Calculated properties

Within PBEsol+DMFT, cubic MnZnGa4O8 (F-43m) ((111) biaxial strain, ε = -1%) is found to have a largest lasting moment of a d shell in the paramagnet of 4.827 μB and a largest instantaneous moment of a d shell of 4.844 μB.